r2SCAN meta-GGA gives the (101) surface plane of Bi2O2Te (bismuth oxytelluride) [I4/mmm, No. 139] (a half layer of Te termination above O, from the bulk band edges) an ionization potential of 5.11 eV.
r2SCAN meta-GGA predicts that the (110) surface plane of Mg2GaSbN4 [Pmn2_1, No. 31] (GaN termination above MgN, from the bulk band edges) has an ionization potential of 5.37 eV.